crystal & symmetry & system & method & result \\
\hline
hexagonal TaMo$_{3}$S$_{6}$Se$_{2}$ & #187 & P-for-S substitution (P$_\text{S}$) (site 3 of 3), 1 in 18 & HSE03 & DOS near E$_{F}$ (about ±0.4 eV) 0.241 states/eV per atom \\
ZnWO4 & P21/c & (010) surface, 7.0 Å film & PBEsol & electron affinity χ 5.3 eV \\